DFT results

We ran transition-state theory on optB88-vdW//r²SCAN+rVV10 on SiH3(NSi2H6) adsorbed on a full inhibitor layer of (dimethylamino)trimethylsilane (bound by SiMe3(NMe2) → SiC5H14N* + ½ H2; 2.0 per nm²) on clean W(110) surface (supercell area of 1.48 nm²) (remark: not checked against measurements; the inhibitors move aside, over an unknown barrier; with estimated vibrations) and found that its E_a(molecular desorption, 250 °C) in the Arrhenius rate law is 2.37 eV, its decadic logarithm of the molecular desorption rate constant in s⁻¹ at 150 °C is -6.7, its decadic logarithm of the molecular desorption rate constant in s⁻¹ at 250 °C is -1.3 and its decadic logarithm of the molecular desorption rate constant in s⁻¹ at 350 °C is 2.4.

When an O atom (bonded to 1 In, 1 Ga and 1 Zn at 1.84 to 2.07 Å) in amorphous InGaZnO4 (cooled at 270 K/ps) (defect-free, quenched sample 2) is calculated with LAK on r²SCAN geometries (remark: such values missed their lab check; a learned potential made the glass), the ¹⁷O quadrupole coupling C_Q (eQV_zz/h) is 3.08 MHz.

We ran ωB97X-D3(BJ) on gaseous GaH2(OtBu)⁻ (doublet, anion of: (tert-butoxo)dihydridogallium) and found that its shortest center-to-ligand Ga-H distance is 1.618 Å, its longest Ga–H distance from the central atom to a ligand is 1.630 Å, its internuclear separation R(Ga–O) is 1.898 Å, its H–Ga–H angle is 114 °, its minimum bond angle θ(H–Ga–O) is 105 ° and its θ_max(H–Ga–O) is 109 °.

When a single H adatom on bare rutile TiO2(110) is calculated with HSE06+D3(BJ)//r²SCAN+rVV10 (remark: not checked against measurements; the program warned about an electronic state; may depend on the cell and k-mesh; depends on the slab's thickness), the adsorption energy referenced to the isolated gas-phase atom (negative if bound) is -2.402 eV.

We ran PBEsol (partly with r²SCAN force constants) + T-matrix and Boltzmann transport on Hf substituting for Mg in MgO (charge state +2, free-carrier scattering neglected) (remark: the same calculation in r2SCAN missed its lab check on dopants that give free carriers; the defect's scattering is probably a little low) and found that its number density of defects degrading the 300 K lattice thermal conductivity by 10% is 1.6e+19 cm⁻³ and its number density of defects degrading the 300 K lattice thermal conductivity by 50% is 2.2e+20 cm⁻³.

When the gas-phase reaction Zr(MeCp)2Me(OMe) + H2O → Zr(MeCp)2(OH)(OMe) + CH4 is calculated with CCSD(T)//PBE0-D3(BJ) (remark: not checked against measurements), the 298 K reaction enthalpy is -140.6 kJ mol⁻¹.

We ran ωB97M-V//ωB97X-D3(BJ) on dissociative ionization of gaseous Y(OH)2 to Y(OH)⁺ + OH + 2e⁻ by electron impact (remark: not checked against measurements) and found that its thermochemical onset at 0 K is 11.04 eV.

We ran HSE06+D3(BJ)//r²SCAN+rVV10 on a single Sb adatom on monolayer h-BN (non-reacted adsorption configuration) (remark: the same calculation in r2SCAN+rVV10 missed its lab check) and found that its binding energy relative to the free atom (positive = bound) is 0.24 eV.

When gaseous Ta(NtBu)H(NMe2)2 is calculated with PBE0-D3(BJ), the shortest Ta-N distance, centre to ligand is 1.759 Å, the largest Ta-N separation between central Ta and a ligand N is 1.980 Å, the Ta-H bond length (central atom to ligand) is 1.796 Å, the IAO atomic charge at the Ta center is 1.27 e and the q_Bader(Ta), central atom is 2.42 e.

We ran RPA+rSE@PBEsol//r²SCAN+rVV10 on MeOH adsorbed on Si(100)-(2×1), with one OH and one H on each dimer, and every OH on the same side of the row (coverage 0.85 per nm², intact) (remark: not checked against measurements) and found that its adsorption energy E_ads (negative = exothermic) is -0.77 eV.

We ran r2SCAN on an O atom (bonded to 1 In and 2 Ga; 2.75 Å from the defect) at an O vacancy holding one H (charge +1; as H on metal; the missing O was bonded to 2 In and 1 Ga; nearest metals Ga at 1.8 Å, In at 2.2 Å, In at 2.4 Å, Ga at 3.4 Å and Zn at 3.5 Å) in amorphous indium gallium zinc oxide with an atomic ratio of In:Ga:Zn = 3:1:2 (remark: not checked against measurements; a learned potential made the glass; without the cell's charged background, about 0.2 eV higher per unit of positive charge; with the core hole its sign may differ) and found that its ΔE_B(O 1s, initial state) with respect to the pristine-film O average is 0.61 eV and its initial-state chemical shift of the O 1s XPS binding energy from the same atom's defect-free value is 0.17 eV.

We ran rev-vdW-DF2 on the reaction MoH2(EtCp)2(g) + 7 N2H4(g) → Mo(s) + 14 HCN(g) + 17 H2(g) (remark: this method missed its lab check, putting depositions too far uphill) and found that its reaction energy without zero-point or thermal corrections is 17.70 eV, its Gibbs free energy of reaction at 200 °C and 1 bar partial pressure of each gas is -2.25 eV, its Gibbs free energy of reaction at 300 °C and 1 bar partial pressure of each gas is -5.47 eV and its Gibbs free energy of reaction at 400 °C and 1 bar partial pressure of each gas is -8.74 eV.

When gaseous TaH3 (name: tantalum trihydride) is calculated with ωB97M-V//ωB97X-D3(BJ), the weight of Ta-centered 5d orbitals in the relaxed anion's excess-electron orbital is 99 % and the RMS orbital radius of the additional electron in the relaxed negative ion is 1.4 Å.

When the gas-phase reaction SnH3(CF3) → SnH3 + CF3 is calculated with CCSD(T)//PBE0-D3(BJ), the enthalpy of bond dissociation at 298 K is 278.2 kJ mol⁻¹.

When the reaction Ti(cyclo[CCHCHCHCHCH])* → Ti* + cyclo[CCHCHCHCHCH]* on Si-terminated C49-TiSi2(021) (axes a < c < b) is calculated with rev-vdW-DF2 (remark: this method missed its lab check), the E_a from the adsorbed reactant is 2.04 eV.

When the gas-phase dissociative electron attachment e⁻ + Ru(dmbd) → Ru⁻ + dmbd (dmbd: 2,3-dimethylbutadiene) is calculated with ωB97M-V//ωB97X-D3(BJ) (remark: not checked against measurements; an atom's spin-orbit lowering may be too small), the thermochemical onset at 0 K is 1.41 eV.